Hg2Ca3As2P2 (No. 8) was studied in hybrid DFT (HSE06), where its mixing energy relative to Ca3Hg2As4 and Ca3Hg2P4 in the C2/m structure equals 8.166 meV per atom.